Computed values

With MVS, we obtain for InKTe2 (I-42d, #122) a theoretical band gap of 2.59 eV. With HSE06+D3, we obtain for a 2D form of ordered PtS1.5Se0.5 (C2/m, #12) (2 layers) an ionization energy of 6.26 eV.